Computed values

Compound, Symmetry, Theory, Remark, Result
three-coordinate N next to Nb in the HfO2 layer of a HfO2 (3 nm)/SiO2 (1 nm) gate stack, -, PBEsol, -, equivalent oxide thickness 1.68 nm
Ni3Ag2Ge, P-1, r²SCAN, -, density 9.60 g/cm³; energy above competing phases 116 meV/atom; cohesive energy 3.98 eV/atom; states at Fermi level 0.47 per eV per atom
"aluminum-doped GeO2 with a dopant concentration of 10^15 cm⁻³, annealed at 1000 °C after growth at 1010 °C, an anion share of 1 and a hydrogen partial pressure of 10^0 bar", -, r2SCAN, "hydrogen from H2 or its compound with the anion, whichever gives it the lower chemical potential", Fermi level at 300 K 0.275 eV; log10 of the solubility per cm³ 20.48; supersaturation -2.36 eV
YZr2W3Re3, P-3m1, r²SCAN, -, theoretical band gap 0.0 eV